First-principles data

the gas-phase dissociation GaMe3(NHMe2)⁺ → GaMe2(NHMe2)⁺ + CH3
functional: ωB97M-V//ωB97X-D3(BJ)
remark: not checked against measurements
ΔE_diss(0 K): 0.40 eV

free pair of neutral lithium and cesium atoms, for the lowest-energy unrestricted determinant found
functional: scalar-relativistic LDA
remark: unlike r2SCAN's
net unpaired electron count at an internuclear distance of 0.1 Å: 2
net unpaired electron count at an internuclear distance of 0.9 Å: 0.00
net unpaired electron count at an internuclear distance of 1 Å: 0.00
net unpaired electron count at an internuclear distance of 1.1 Å: 0.00
net unpaired electron count at an internuclear distance of 1.2 Å: 0.00
net unpaired electron count at an internuclear distance of 1.3 Å: 0.00

substitutional O on one Si site 5.6 Å below the Si-terminated ZrSi2(021) surface, axes c < a < b
functional: RPBE on rescaled rev-vdW-DF2 geometries
remark: the same calculation in rev-vdW-DF2 missed its lab check on pure metals
E_f(O_Si) referenced to H2O(g) − H2(g) and solid Si: 1.62 eV

a-SiO2 with 4.1 OH/nm², reaction OH* + MeSO3H → O3SMe* + H2O (surface group's replacement), 1.45 nm² simulation cell
functional: transition-state theory on ωB97M-V//r2SCAN+rVV10
remark: not checked against measurements; one patch of a glass that a learned potential made
log k (base 10, s⁻¹) referenced to the adsorbed state, T = 400 °C: 4.4

a-Al2O3 (7.2 OH/nm²), ethanol adsorbed, 1.11 nm² periodic slab model
functional: transition-state theory on ωB97M-V//r2SCAN+rVV10
remark: not checked against measurements; one patch of a glass that a learned potential made; the slab has a lower form
Arrhenius parameter Ea of molecular desorption at 250 °C: 1.07 eV
log10 of the rate constant for non-dissociative desorption in s⁻¹ at 150 °C: 4.5
log10 of the rate constant for non-dissociative desorption in s⁻¹ at 250 °C: 6.9
log10 of the rate constant for non-dissociative desorption in s⁻¹ at 350 °C: 8.6
log10 of the rate constant for non-dissociative desorption in s⁻¹ at 450 °C: 9.7

dissociative (e,2e) reaction of gas-phase SbO2F leading to neutral SbOF and the O⁺ ion
functional: ωB97M-V//ωB97X-D3(BJ)
remark: not checked against measurements
reaction threshold energy from thermochemistry at 0 K: 15.70 eV

amorphous oxide of In and Ga in the atomic ratio 1:1, In atom (bonded to 6 O; 2.74 Å from the defect) at interstitial H (charge +1; as a hydroxyl; nearest metals Ga at 2.5 Å, Ga at 2.7 Å, In at 2.7 Å, In at 2.7 Å and Ga at 2.8 Å)
functional: LAK on r2SCAN geometries
remark: such values missed their lab check, which had only other elements; a learned potential made the glass
¹¹⁵In NMR quadrupolar coupling parameter C_Q: -137 MHz

oxygen vacancy in amorphous indium–gallium oxide (In:Ga atomic ratio 1:5), realization no. 8 of the 180-atom cell, electron chemical potential at the CBM, atomic reference ½O2
functional: HISS
remark: a learned potential made the glass; not checked against measurements
formation energy at the most stable site in charge state +2: 3.53 eV
formation energy at the most stable site in charge state 0: 3.28 eV

dissociation step *Ru(CH3)(CO) → *Ru(CO) + *CH3 on the (0001) facet of Ru
functional: optB88-vdW//rev-vdW-DF2
remark: this method puts whole depositions too far uphill
reaction energy for separately adsorbed reactants and products: 0.11 eV

Hf(MeCp)2Me(OMe) adsorbed on amorphous HfO2 with 6.7 OH per nm², coverage 0.42 per nm², intact
functional: r2SCAN+rVV10
remark: one small patch, and a learned potential made the glass
minimum H-bond length, surface O-H···O (H···acceptor distance): 1.71 angstrom
largest Hf-O bond length change upon adsorption: 0.079 angstrom
largest Hf-C bond length change upon adsorption: -0.036 angstrom
largest C-O bond length change upon adsorption: 0.029 angstrom

cubic SiC (F-43m), Sc on Si's site at the intrinsic stacking fault on (111), charge state -1
functional: PBEsol on rescaled r2SCAN geometries (VASP)
remark: not checked against measurements; uncertain by about 0.01 eV from the potential step across the fault
dopant segregation energy at the site closest to the fault plane, taken from the side of the polar fault with the lower dopant energy, negative values meaning segregation is favored: -0.107 eV

trisilylamine adsorbed on a free monolayer of MoS2, adsorbed without dissociation, 0.72/nm²
functional: ωB97M-V//r2SCAN+rVV10
remark: not checked against measurements
electronic adsorption energy ΔE_ads, exothermic negative: -0.61 eV